Computed values

When IrF4 (space group #14) is calculated with r²SCAN+rVV10, the electron effective mass parallel to the layers is 13 m_0, the electron DOS effective mass is 27 m_0, the effective density of states for electrons at T = 300 K is 3.6e+21 cm⁻³, the energy of the next same-spin conduction band above the lowest conduction band is 0.00 eV, the mh* is 13 m_0 and the intralayer hole effective mass is 8.9 m_0. We ran r²SCAN+rVV10 on PuSeI (space group #59) and found that its electron effective mass parallel to the layers is 11 m_0, its electron DOS effective mass is 8.7 m_0, its effective density of states for electrons at T = 300 K is 6.4e+20 cm⁻³, its energy of the next same-spin conduction band above the lowest conduction band is 0.00 eV, its mh* is 6.8 m_0 and its intralayer hole effective mass is 4.6 m_0.